Calculated properties

Within rVV10, La2Y2Zn3Ga (space group R3m) (remark: doubtful: it includes the strain energy of another functional's geometry) is found to have a La4Zn3Ga–Y4Zn3Ga mixing energy (R-3m endmembers as reference) of 21.01 meV/atom.